DFT results

Within hybrid DFT (HSE06), a V_{In} (q = 0) center (site 5 of 5) in AlIn5PSb5 (space group P1, No. 1) (36-atom cell) is found to have a calculated HOMO-LUMO gap of 0.000 eV.
Within r2SCAN+rVV10, a two-dimensional structure of α-SnSe (2 layers) is found to have a cleavage energy of 0.51 J/m².
Within MACE-MPA-0 (machine-learned potential), In2TaTi3C2 (space group P3m1, No. 156) is found to have a V/N of 15.4 Å³ per atom.
Si4C3Ge (space group Pm, No. 6) was studied in DFT (LDA), where its density of electronic states g(E) within roughly 0.4 eV on either side of the Fermi level equals 0.098 states/eV per atom.
A Si_{Sb} center in Al5NAs3Sb (space group P1, No. 1) (1 in 4) was studied in hybrid DFT (HSE06) (remark: doubtful), where its net magnetic moment of the simulation cell (spin only) equals 0.000 μ_B and its maximum spin magnetic moment on a single atom equals 0.000 μ_B.
A two-dimensional structure of pyrophyllite dehydroxylate (Al2Si4O11) (2 layers) was studied in r2SCAN+D3(BJ), where its cleavage energy equals 0.26 J/m².
In2CuSbSe2 (space group F222, No. 22) was studied in DFT-PBEsol, where its V/N equals 27.4 Å³ per atom.
A Si_{Ge} center in PtCuSrGe2 (space group I-4m2, No. 119) (1 in 10) was studied in PET-MAD-S 1.6 (machine-learned potential), where its ΔE_sub equals -0.21 eV.
Within r2SCAN+SOC, SnIn2CuAu2 (space group P-4m2, No. 115) is found to have a density of electronic states g(E) within roughly 0.4 eV on either side of the Fermi level of 0.359 states/eV per atom.
Within DFT (r2SCAN), a (100)-oriented surface of CuNb2Si2 (space group Immm, No. 71) (12.8 Å film) is found to have an E_surf of 2.48 J/m².
Within SCAN, Li substituting for Au in MgAu2Sn (space group P4/mmm) (1 in 16) is found to have a density of electronic states g(E) within roughly 0.4 eV on either side of the Fermi level of 0.325 states/eV per atom.
Within rVV10, a Sb_{P} center in AuCaP (space group P63/mmc, No. 194) (1 in 8) (remark: doubtful: it includes the strain energy of another functional's geometry) is found to have a ΔE_sub of 0.63 eV.
A (010)-oriented surface of Cd3SSe2 (space group Cc, No. 9) (6.4 Å film) was studied in HISS, where its electron affinity (EA) equals 3.73 eV.
Within PET-OMAD-S (machine-learned potential), In2SrP2 (space group R-3m, No. 166) is found to have a GH of 36.39 GPa, a modulus of elasticity (Hill average) of 89.07 GPa, an elastic constant C11 of 109.0 GPa, an elastic constant C12 of 25.13 GPa, an elastic constant C13 of 29.20 GPa and an elastic constant C33 of 98.82 GPa.
Within HISS+SOC, Sc6P2As3Sb (space group C2/m) is found to have a calculated bandgap of 0.00 eV.
Within hybrid DFT (HSE06), a Si_{O} center (next to 1 Ir) in IrBa2O4 (space group I4/mmm, No. 139) (1 in 20) is found to have a density of electronic states g(E) within roughly 0.4 eV on either side of the Fermi level of 0.314 states/eV per atom.